1. thermal ALD of Ir on Ir(111) from Ir(CH2CHCH2)(CO)3, then (CH3)3CNH2, doses: 10 Pa for 2 s then 100 Pa for 10 s, with 5 s purges: a mean-field microkinetic model on optB88-vdW//rev-vdW-DF2 (worse than guessing on published processes) (remark: this model missed its lab check; the model has no sink for the precursor's carbon, so any that stays limits growth; unlimited, CVD-like growth from an endless supply of gas, with solid C favoured) net Ir GPC at 400 °C 270 atoms/nm²